| Formula | Symmetry | Case | Method | Remark | γ$_{surf}$ [J/m2] |
|---|---|---|---|---|---|
| Zr$_{6}$RuAl$_{2}$ | P$\bar{6}$2m | (21$\bar{3}$0)-oriented surface | r2SCAN | - | 1.83 |
| GdYH$_{2}$O$_{2}$ | P$\bar{4}$m2 | (100)-oriented surface | r2SCAN | - | 1.09 |
| NiAs2O4 | P42/mbc | (210) surface | r²SCAN+U | - | 0.51 |
| LaBeSi | P6$_{3}$/mmc | (10$\bar{1}$2)-oriented surface | r2SCAN | - | 1.17 |
| In$_{2}$AsSe | P4/mmm | (001)-oriented surface | r2SCAN | - | 0.37 |
| L12 scandium trialuminide | - | (110)-oriented surface | r2SCAN | - | 1.56 |
| SrSn$_{2}$P$_{2}$ | R$\bar{3}$m | (0001)-oriented surface | r2SCAN | - | 0.18 |
| Os$_{4}$AlSi$_{3}$ | R3 | (2$\bar{1}$$\bar{1}$3)-oriented surface | r2SCAN | - | 2.69 |
| InSbS$_{3}$ | P2$_{1}$/m | (102)-oriented surface | r²SCAN+rVV10 | - | 0.21 |
| Sm$_{4}$TaN$_{5}$ | C2/m | (110)-oriented surface | r2SCAN | - | 1.30 |
| cinnabar-type mercury selenide | - | (10$\bar{1}$2)-oriented surface | r²SCAN+rVV10 | - | 0.36 |
| C14 Laves phase YTc$_{2}$ | - | (10$\bar{1}$1)-oriented surface | r2SCAN | - | 1.96 |
| Mn3Ni5Sn4 | P-3m1 | (01-12) surface | r2SCAN | perhaps lowered by a distortion | 1.12 |
| cubic antiperovskite Mg$_{3}$PN | - | (100)-oriented surface | r2SCAN | may be polar | 1.47 |
| Ni$_{2}$Be$_{3}$Si | P$\bar{3}$m1 | (11$\bar{2}$0)-oriented surface, treated as non-magnetic | PBEsol | - | 1.91 |
| InGa$_{3}$N$_{4}$ | P6$_{3}$mc | (10$\bar{1}$0)-oriented surface, different surface termination | r2SCAN | - | 1.71 |